r²SCAN run on W (space group Pm-3n, no. 223), Y in solid solution (remark: this method missed its lab check on differences between solutes) finished: Q_vac (equilibrium, from the most stable site) = 5.94 eV
optB86b-vdW on r²SCAN geometries run on Hf (space group P6_3/mmc, no. 194), Re in solid solution (remark: the same calculation in r2SCAN missed its lab check on differences between solutes) finished: Q_vac (equilibrium, from the most stable site) = 3.06 eV